Simulation summary

| compound | case | method | remark | result |
|---|---|---|---|---|
| CH3NH2(ads) → CH3NH(ads) + H(ads) on the Mo(321) surface | - | RPBE//rev-vdW-DF2 | not checked against measurements | ΔE of reaction with adsorbates at infinite separation -1.18 eV |
| cyclo[CCCH2CH2CCHCH2CH2]* + * → cyclo[CCCH2CH2CCCH2CH2]* + H* over Ir(211) | - | optB88-vdW//rev-vdW-DF2 | not checked against measurements | ΔE of reaction with adsorbates at infinite separation 0.26 eV |
| amorphous Al2O3 with 7.2 OH per nm², carrying the product of Mo(C6H6)2 → Mo(C6H6)* + C6H6 | reaction Mo(C6H6)* + H2 → MoH(C6H6)* + H* (with that H on an atom that held the fragment), 1.11 nm² cell | optB88-vdW//r²SCAN+rVV10 | not checked against measurements; one patch of a glass that a learned potential made; the precursor's own reaction is doubtful; the slab has a lower form | reaction energy with the products still adsorbed and the surface annealed, referenced to the separated reactants 0.76 eV |
| elementary step CH2CH* + * → CH2* + CH* on W(110) | - | optB88-vdW//rev-vdW-DF2 | not checked against measurements | ΔE of reaction with adsorbates at infinite separation -0.61 eV |
| reaction MoO* → Mo* + O* on Mo/Si-terminated tetragonal MoSi2(110) | - | RPBE//rev-vdW-DF2 | this method puts whole depositions too far uphill | ΔE of reaction with adsorbates at infinite separation 0.27 eV |
| loss of one H atom from adsorbed CCHCHCHCC to the Al/Ni-terminated NiAl(110) surface, leaving CCCHCHCC* and H* | - | r²SCAN+rVV10//rev-vdW-DF2 | not checked against measurements | ΔE of reaction with adsorbates at infinite separation 0.03 eV |
| H-terminated Si(111) with one H per top-layer Si atom | etch step (*Si)SiCl3 → *SiCl + SiCl2(g) (SiCl2 leaving; once the site has reacted with 2 HCl), 1.15 nm² cell | HSE06-D3(BJ)//r²SCAN+rVV10 | not checked against measurements | energy of reaction to the adsorbed products, desorption energy not included 1.45 eV |
| reaction CH2NH* → CHNH* + H* on Si-terminated ZrSi2(021) (axes c < a < b) | - | RPBE//rev-vdW-DF2 | not checked against measurements | ΔE of reaction with adsorbates at infinite separation -0.08 eV |